DFT results

formula  system  theory  remark  quadrupole coupling C_Q of ¹⁷O [MHz]
InGaZnO4 with an amorphous structure  O atom (bonded to 1 In and 2 Ga at 1.82 to 2.09 Å), defect-free, melt-quenched sample 2  LAK on r2SCAN geometries  such values missed their lab check; a learned potential made the glass  4.55